First-principles data

According to r²SCAN+rVV10, the reaction Ca-O + NH3 → Ca-NH2 + H-O of one molecule with one Ca-O bond in CaMgSi2O6 glass (at one 2.36 Å bond picked as typical, with the attacked Ca bonded to 6 O, and the leaving O to 1 Si, 1 Mg and 1 Ca at angles of 104° and 129° to the bond, in the product) (remark: a learned potential made the glass; other bonds change too; the attacked bond doesn't fully break) has a net Bader charge of the calcium atom under attack of 1.63 e, an AIM charge on the departing oxygen atom of -1.53 e, a Bader effective charge of the N atom originating from the molecule of -1.59 e and a QTAIM charge of the transferred H atom of 0.67 e.